{"formula": "cubic nickel monoaluminide", "sg": "Pm-3m", "case": "anti-site disordering, long-range order parameter 0.00, where 1 is ordered and 0 random", "xc": "LDA on PBEsol geometries", "remark": "the lattice partly rebuilt itself on relaxing; a cell changed shape, which a film might not allow", "density of states at the Fermi level [states/(eV atom)]": 0.45, "energy per atom relative to the perfect crystal [eV atom⁻¹]": 0.260}
{"formula": "orthorhombic titanium disilicide", "sg": "Fddd", "case": "suspended (001)-oriented film, 1.7 nm in thickness,, with a the shortest axis and c the longest, 8 atomic layers", "xc": "PBEsol on rescaled r2SCAN geometries", "density of states at the Fermi level [states/(eV atom)]": 0.459}
{"formula": "Al3Sc", "sg": "Pm-3m", "case": "free-standing 1.89 nm thick (111) film, 8 atomic layers, with 3.5 F atoms/nm² adsorbed in an ordered layer on the top face", "xc": "PBEsol on rescaled r2SCAN geometries", "density of states at the Fermi energy per conductor atom [states/(eV atom)]": 0.357}
{"formula": "amorphous phase of Hf2Si", "case": "melt-quenched", "xc": "DFT (PBEsol)", "remark": "not fully relaxed; a learned potential made the glass", "N(E_F) [states/(eV atom)]": 0.74, "energy above the I4/mcm crystal [eV/atom]": 0.314}
{"formula": "Ir", "sg": "Fm-3m", "case": "free-standing 3 nm thick (110) film, 22 atomic layers", "xc": "DFT (r2SCAN)", "density of states at the Fermi level [states/(eV atom)]": 0.971}
{"formula": "cubic tantalum", "sg": "Im-3m", "case": "unsupported nanowire of diameter 0.83 nm with its axis along [110], made, 14 atoms per repeat", "xc": "PBEsol on rescaled r2SCAN geometries", "remark": "functionals differ widely on its moments", "density of states at the Fermi level [states/(eV atom)]": 1.30}
{"formula": "orthorhombic AlZr", "sg": "Cmcm", "case": "randomly distributed Al vacancies, 6.2 per 100 lattice sites, or 12% of the Al sites", "xc": "LDA on PBEsol geometries", "remark": "run without spin, though such a defect may be magnetic", "density of states at the Fermi level [states/(eV atom)]": 0.85}
{"formula": "CuAl2", "sg": "I4/mcm", "case": "free-standing 1.7 nm thick (100) film, 17 atomic layers, both faces Al-terminated and cut 1.09 Å above the next Al layer", "xc": "DFT (r2SCAN)", "density of states at the Fermi level [states/(eV atom)]": 0.322}
{"formula": "hexagonal molybdenum phosphide", "sg": "P-6m2", "case": "suspended (11-20)-oriented film, 1.78 nm in thickness,, 11 atomic layers", "xc": "PBEsol on rescaled r2SCAN geometries", "remark": "functionals differ widely on its moments", "density of states at the Fermi level [states/(eV atom)]": 0.793}
{"formula": "IrAl", "sg": "Pm-3m", "case": "randomly placed interstitial N atoms, 2.8 per 100 lattice sites, begun on the site that a DFT search chose", "xc": "r2SCAN on PBEsol geometries", "remark": "the interstitials may not be on their most stable site; many interstitials left their starting site", "density of states at the Fermi level [states/(eV atom)]": 0.16}
{"formula": "amorphous phase of Ir80O20", "case": "melt-quenched", "xc": "DFT (PBEsol)", "remark": "its elements have begun to separate, so it may depend on the cell's size; a learned potential made the glass", "N(E_F) [states/(eV atom)]": 0.95}
{"formula": "cubic zirconium trialuminide", "sg": "Pm-3m", "case": "anti-site disordering, long-range order parameter 0.74, where 1 is ordered and 0 random", "xc": "r2SCAN on PBEsol geometries", "density of states at the Fermi level [states/(eV atom)]": 0.41, "energy per atom relative to the perfect crystal [eV atom⁻¹]": 0.132}
{"formula": "tetragonal pentatungsten trisilicide", "sg": "I4/mcm", "case": "anti-site disordering, long-range order parameter 0.76, where 1 is ordered and 0 random", "xc": "LDA on PBEsol geometries", "density of states at the Fermi level [states/(eV atom)]": 0.54, "energy per atom relative to the perfect crystal [eV atom⁻¹]": 0.140}
{"formula": "hexagonal ruthenium", "sg": "P63/mmc", "case": "suspended (11-20)-oriented film, 0.68 nm in thickness,, 5 atomic layers", "xc": "PBEsol + non-self-consistent spin-orbit coupling on rescaled r2SCAN geometries", "remark": "functionals differ widely on its moments", "density of states at the Fermi level [states/(eV atom)]": 1.43}
{"formula": "cubic titanium nitride", "sg": "Fm-3m", "case": "suspended (100)-oriented film, 4.02 nm in thickness,, 19 atomic layers", "xc": "PBEsol on rescaled r2SCAN geometries", "density of states at the Fermi level [states/(eV atom)]": 0.401}
{"formula": "cubic cobalt aluminide", "sg": "Pm-3m", "case": "suspended (110)-oriented film, 0.8 nm in thickness,, 4 atomic layers, with 8.9 O atoms/nm² adsorbed in an ordered layer on the top face", "xc": "RPBE on rescaled PBEsol geometries", "density of states at the Fermi energy per conductor atom [states/(eV atom)]": 0.804}
{"formula": "orthorhombic nickel monosilicide", "sg": "Pnma", "case": "suspended (010)-oriented film, 1.84 nm in thickness,, 11 atomic layers, with 3.5 F atoms/nm² adsorbed in an ordered layer on the top face", "xc": "DFT (r2SCAN)", "density of states at the Fermi energy per conductor atom [states/(eV atom)]": 0.326}
{"formula": "cubic lithium aluminide", "sg": "Fd-3m", "case": "anti-site disordering, long-range order parameter 0.00, where 1 is ordered and 0 random", "xc": "r2SCAN on PBEsol geometries", "remark": "a cell changed shape, which a film might not allow", "density of states at the Fermi level [states/(eV atom)]": 0.29, "energy per atom relative to the perfect crystal [eV atom⁻¹]": 0.103}
{"formula": "TaSi2", "sg": "P6222", "case": "randomly placed Si atoms on Ta sites, 3.2 per 100 lattice sites, or 10% of the Ta sites", "xc": "r2SCAN on PBEsol geometries", "remark": "many defects may have changed form on relaxing", "density of states at the Fermi level [states/(eV atom)]": 0.30}
{"formula": "cubic platinum", "sg": "Fm-3m", "case": "unsupported nanowire of diameter 0.44 nm with its axis along [100], made, 4 atoms per repeat", "xc": "RPBE on rescaled PBEsol geometries", "density of states at the Fermi level [states/(eV atom)]": 1.99}
{"formula": "cubic cobalt disilicide", "sg": "Fm-3m", "case": "suspended (111)-oriented film, 1.23 nm in thickness,, 12 atomic layers, both faces Si-terminated and cut 0.77 Å above the next Co layer, with 8.2 Cl atoms/nm² adsorbed in an ordered layer on the top face", "xc": "PBEsol on rescaled r2SCAN geometries", "density of states at the Fermi energy per conductor atom [states/(eV atom)]": 0.409}
{"formula": "WSi2", "sg": "I4/mmm", "case": "free-standing 0.68 nm thick (110) film, 3 atomic layers, with 5.6 O atoms/nm² adsorbed in an ordered layer on the top face", "xc": "PBEsol on rescaled r2SCAN geometries", "density of states at the Fermi energy per conductor atom [states/(eV atom)]": 0.729}
{"formula": "cubic tungsten", "sg": "Im-3m", "case": "randomly distributed H interstitials, 12.0 per 100 lattice sites", "xc": "LDA on PBEsol geometries", "density of states at the Fermi level [states/(eV atom)]": 0.53}
{"formula": "TaC", "sg": "Fm-3m", "case": "randomly placed H atoms on C sites, 2.9 per 100 lattice sites, or 6% of the C sites", "xc": "DFT (PBEsol)", "density of states at the Fermi level [states/(eV atom)]": 0.31}